DFT results

Formula; Symmetry; Method; V/N [Å³/atom]
LaC; C2/m; DFT-r2SCAN; 20.2